Q: What does r²SCAN give for Li8Ta2O9 (#2)?
A: The Pugh's ratio B/G is 1.48, the longitudinal speed of sound is 6.31 km/s, the sound velocity vT (shear mode) is 3.76 km/s, the Debye velocity is 4.17 km/s, the TD is 586 K and the lower limit of lattice thermal conductivity is 1.7 W/(m K).

Task: estimate the r²SCAN+rVV10 result for C12H20N2O6 (#2).
Answer: Pugh's ratio B/G 1.96, longitudinal speed of sound 4.22 km/s, sound velocity vT (shear mode) 2.33 km/s, Debye velocity 2.59 km/s, TD 386 K and lower limit of lattice thermal conductivity 1.2 W/(m K)

Q: What does r²SCAN+rVV10 give for La4YSe5 (#139) (remark: metallic, and in good metals electrons carry most of the heat)?
A: The Pugh's ratio B/G is 2.26, the longitudinal speed of sound is 4.41 km/s, the sound velocity vT (shear mode) is 2.33 km/s, the Debye velocity is 2.60 km/s, the TD is 257 K and the lower limit of lattice thermal conductivity is 0.56 W/(m K).

Q: What does r²SCAN+U give for Co2TeO3 (C2/c)?
A: The Pugh's ratio B/G is 2.51, the longitudinal speed of sound is 3.62 km/s, the sound velocity vT (shear mode) is 1.85 km/s, the Debye velocity is 2.07 km/s, the TD is 255 K and the lower limit of lattice thermal conductivity is 0.70 W/(m K).